r2SCAN run on Cl segregated at the Σ7 (321)[-111] symmetric tilt grain boundary in fcc Rh, solute at the most compressed Rh site of the GB, 1 atom per 0.81 nm² (remark: this method missed its lab check) finished: E_seg relative to a substitutional site in bulk Rh (negative if bound) = -0.04 eV